Calculated properties

MgS2 in Pa-3, +2% (001) biaxial strain, out-of-plane dimension fixed by PET-OMAD-S (machine-learned potential) → ΔE vs. the undeformed cell 6.689 meV atom⁻¹, mean biaxial stress (tension positive) 2.764 GPa
AlB2-type vanadium diboride, -1.5% [0001] uniaxial strain by MACE-MPA-0 (machine-learned potential) → ΔE vs. the undeformed cell 2.650 meV atom⁻¹, uniaxial stress σ (positive in tension) -7.370 GPa
ScAuO2 in R-3m, under biaxial strain of +1% in the (0001) plane by SCAN+rVV10 → ΔE vs. the undeformed cell 1.305 meV atom⁻¹, mean biaxial stress (tension positive) 2.083 GPa
Mg2Cd3S3Se2 in R3m, under biaxial strain of +1.5% in the (0001) plane by PET-MAD-S 1.6+D3(BJ) (machine-learned potential) → ΔE vs. the undeformed cell 3.370 meV atom⁻¹, mean biaxial stress (tension positive) 1.398 GPa
TaPt5 in C2/m, +3% (001) biaxial strain, out-of-plane dimension fixed by EAM (force field) → ΔE vs. the undeformed cell 34.05 meV atom⁻¹, mean biaxial stress (tension positive) 10.32 GPa
Rb4ClBr3 in Pm-3m, +2.4% uniaxial strain along [110] by PET-MAD-S 1.6+D3(BJ) (machine-learned potential) → ΔE vs. the undeformed cell 1.055 meV atom⁻¹, uniaxial stress σ (positive in tension) 0.360 GPa
silicon-III, under biaxial strain of +1.5% in the (110) plane by r2SCAN meta-GGA → ΔE vs. the undeformed cell 5.388 meV atom⁻¹, mean biaxial stress (tension positive) 3.115 GPa
Y2O2Te in I4/mmm, -0.8% uniaxial strain along [100] by r2SCAN meta-GGA → ΔE vs. the undeformed cell 0.751 meV atom⁻¹, uniaxial stress σ (positive in tension) -1.462 GPa
ZnAl4As4S in R3m, under biaxial strain of +0.8% in the (0001) plane by r2SCAN meta-GGA → ΔE vs. the undeformed cell 1.464 meV atom⁻¹, mean biaxial stress (tension positive) 1.301 GPa
tungsten diphosphide in C2/m, [100]–[010] shear strain: +1.8% by PET-OMAD-S (machine-learned potential) → ΔE vs. the undeformed cell 1.485 meV atom⁻¹, τ_shear 1.836 GPa
4H-zinc(II) sulfide, -2.4% [11-20] uniaxial strain by AM05 → ΔE vs. the undeformed cell 3.512 meV atom⁻¹, uniaxial stress σ (positive in tension) -2.373 GPa
LaCuAl2Ga in I4mm, +3% (001) biaxial strain, out-of-plane dimension fixed by MACE-MPA-0 (machine-learned potential) → ΔE vs. the undeformed cell 17.11 meV atom⁻¹, mean biaxial stress (tension positive) 4.349 GPa
AuAlS2 in P2/c, +0.75% [001] uniaxial strain by r2SCAN meta-GGA → ΔE vs. the undeformed cell 0.397 meV atom⁻¹, uniaxial stress σ (positive in tension) 0.893 GPa
Ba4CaTe5 in I4/mmm, under biaxial strain of +2.4% in the (110) plane by rev-vdW-DF2 → ΔE vs. the undeformed cell 12.21 meV atom⁻¹, mean biaxial stress (tension positive) 1.844 GPa
LiSrP in P-6m2, under biaxial strain of -2.4% in the (11-20) plane by DFT-LDA → ΔE vs. the undeformed cell 9.636 meV atom⁻¹, mean biaxial stress (tension positive) -3.074 GPa
TaIr2Cu in I4/mmm, under biaxial strain of +1.6% in the (001) plane by PET-MAD-S 1.6 (machine-learned potential) → ΔE vs. the undeformed cell 5.160 meV atom⁻¹, mean biaxial stress (tension positive) 3.747 GPa
4H-silicon carbide, under biaxial strain of -1.2% in the (0001) plane by SCAN+rVV10 → ΔE vs. the undeformed cell 6.054 meV atom⁻¹, mean biaxial stress (tension positive) -7.953 GPa
Rb2Ca2SbBi in P4mm, -3% [100] uniaxial strain by r²SCAN+D4 → ΔE vs. the undeformed cell 3.996 meV atom⁻¹, uniaxial stress σ (positive in tension) -1.020 GPa
MnPt5 in Cmmm, +2% (010) biaxial strain, out-of-plane dimension fixed by PET-OMat-S (machine-learned potential) → ΔE vs. the undeformed cell 16.50 meV atom⁻¹, mean biaxial stress (tension positive) 8.177 GPa
zinc-blende aluminium phosphide in F-43m, under biaxial strain of -3% in the (111) plane by PET-OMAD-S (machine-learned potential) → ΔE vs. the undeformed cell 21.14 meV atom⁻¹, mean biaxial stress (tension positive) -5.690 GPa
LaCo3Pd2 in Cmmm, -3% uniaxial strain along [010] by MACE-MPA-0 (machine-learned potential) → ΔE vs. the undeformed cell 5.817 meV atom⁻¹, uniaxial stress σ (positive in tension) -3.748 GPa
Ti3Si4C7 in R3m, under biaxial strain of -2% in the (10-10) plane by r2SCAN meta-GGA → ΔE vs. the undeformed cell 12.92 meV atom⁻¹, mean biaxial stress (tension positive) -9.220 GPa
Pb3O4 in Pbam, +4.5% uniaxial strain along [010], other dimensions held by r²SCAN+rVV10 → ΔE vs. the undeformed cell 10.51 meV atom⁻¹, uniaxial stress σ (positive in tension) 4.190 GPa
In5NP3As in Imm2, -3% uniaxial strain along [100], other dimensions held by SevenNet-l3i5 (machine-learned potential) → ΔE vs. the undeformed cell 7.636 meV atom⁻¹, uniaxial stress σ (positive in tension) -3.313 GPa
ZrTaSi in I4/mmm, [001]–[100] shear strain: +4.5% by PET-MAD-S 1.6 (machine-learned potential) → ΔE vs. the undeformed cell 9.057 meV atom⁻¹, τ_shear 3.615 GPa
Ag in Fm-3m, +3% biaxial strain in the (111) plane, other dimensions held by EAM (force field) → ΔE vs. the undeformed cell 20.97 meV atom⁻¹, mean biaxial stress (tension positive) 5.989 GPa
ScIn2N3 in P-3m1, -2.25% biaxial strain in the (0001) plane, other dimensions held by r2SCAN meta-GGA → ΔE vs. the undeformed cell 20.99 meV atom⁻¹, mean biaxial stress (tension positive) -12.32 GPa
CuPt-ordered Ga2PAs, under biaxial strain of -0.5% in the (0001) plane by MACE-MPA-0 (machine-learned potential) → ΔE vs. the undeformed cell 0.555 meV atom⁻¹, mean biaxial stress (tension positive) -0.807 GPa
MgZn2O3 in P3m1, under biaxial strain of +3% in the (0001) plane by r2SCAN meta-GGA → ΔE vs. the undeformed cell 16.71 meV atom⁻¹, mean biaxial stress (tension positive) 7.438 GPa
FePd2Cu in P4/mmm, -1.5% [001] uniaxial strain by EAM (force field) → ΔE vs. the undeformed cell 0.452 meV atom⁻¹, uniaxial stress σ (positive in tension) -0.677 GPa
antiperovskite Sr3PbO in Pm-3m, -1% biaxial strain in the (110) plane by DFT (PBEsol) → ΔE vs. the undeformed cell 1.846 meV atom⁻¹, mean biaxial stress (tension positive) -1.131 GPa
BaCaAg2As2 in P-3m1, +2% (11-20) biaxial strain, out-of-plane dimension fixed by r²SCAN+SOC → ΔE vs. the undeformed cell 7.417 meV atom⁻¹, mean biaxial stress (tension positive) 2.276 GPa